We ran revTPSS on V4CN3 in Cmm2 (remark: doubtful: it includes the strain energy of another functional's geometry) and found that its formation energy is -0.99 eV/atom.
We ran GGA-PBEsol on SrMg4O5 (strontium magnesium oxide) in C2/m and found that its formation energy is -2.64 eV/atom.
We ran rSCAN on Ba2RhTaO6 (barium rhodium tantalum oxide) in Fm-3m (remark: doubtful: it includes the strain energy of another functional's geometry) and found that its formation energy is -2.69 eV/atom.
We ran SevenNet-0 (machine-learned potential) on the Ce-Ag-Cd compound CeAg2Cd in Fm-3m and found that its formation energy is -0.20 eV/atom.
When DyYTi4Co4 in Cmmm is calculated with r²SCAN (remark: doubtful), the formation energy is 0.04 eV/atom.
When Hg7ZnSSe7 in P3m1 is calculated with PET-MAD-S 1.6+D3(BJ) (machine-learned potential), the formation energy is -0.31 eV/atom.
We ran HSE on ZnBeSi2As4 in I-4 and found that its formation energy is -0.29 eV/atom.
When the Ta-W-Mn compound Ta2W3Mn in R-3m is calculated with GGA-PBEsol, the formation energy is 0.03 eV/atom.
We ran PET-MAD-S 1.6 (machine-learned potential) on ZnCdHg2S4 (zinc cadmium mercury sulfide) in I-4 and found that its formation energy is -0.57 eV/atom.
When BaCaBO3F in P-6 is calculated with MS1, the formation energy is -3.16 eV/atom.
When the Pt-Ag compound PtAg5 in P4/mmm is calculated with mBEEF, the formation energy is 0.02 eV/atom.
When Ca3Cd2P4 (calcium cadmium phosphide) in C2/m is calculated with HSE, the formation energy is -0.85 eV/atom.
We ran GGA-PBEsol on InB3N4 in Pm and found that its formation energy is -0.56 eV/atom.
We ran PET-OMat-S (machine-learned potential) on full-Heusler MnCo2Sb and found that its formation energy is -0.09 eV/atom.
When the Sr-Cu-Sn compound SrCuSn in P63/mmc is calculated with BEEF-vdW, the formation energy is -0.40 eV/atom.
When strontium nitride chloride (Sr2NCl) in R-3m is calculated with r²SCAN, the formation energy is -1.69 eV/atom.
We ran r²SCAN on Cs2Fe4Se3S in Amm2 and found that its formation energy is -0.39 eV/atom.
When Tb2Mn3CoSi4 in C222 is calculated with GGA-PBEsol, the formation energy is -0.69 eV/atom.
When the Pb-Au-Zn-Ga compound PbAu2ZnGa in P3m1 is calculated with BEEF-vdW, the formation energy is -0.09 eV/atom.
We ran r²SCAN on MgAg2SnS4 (magnesium silver tin sulfide) in I-4 and found that its formation energy is -0.67 eV/atom.
When ordered In2Sb0.5As2.5 in Imm2 is calculated with rev-vdW-DF2 (remark: doubtful: it includes the strain energy of another functional's geometry), the formation energy is -0.03 eV/atom.
We ran rVV10 on ZrMoSe2Te2 in P2/m and found that its formation energy is -0.60 eV/atom.
When Au2InSn2Sb (gold indium tin antimonide) in P-4m2 is calculated with GGA-PBEsol, the formation energy is -0.12 eV/atom.
When the Ta-Nb-Mo compound Ta3Nb2Mo in Cmmm is calculated with DFT-LDA (remark: doubtful: it includes the strain energy of another functional's geometry), the formation energy is -0.04 eV/atom.